DFT results

| formula | space group | system | theory | result |
|---|---|---|---|---|
| CrMo2Zr2C5 | R3m | +2% uniaxial strain along [0001], other dimensions held | SevenNet-l3i5 (machine-learned potential) | strain energy 5.431 meV/atom; uniaxial stress σ (positive in tension) 7.793 GPa |
| AlV2C MAX phase | P63/mmc | +2.25% biaxial strain in the (10-10) plane | SevenNet-l3i5 (machine-learned potential) | strain energy 9.185 meV/atom; mean in-plane normal stress in the tension-positive convention 5.326 GPa |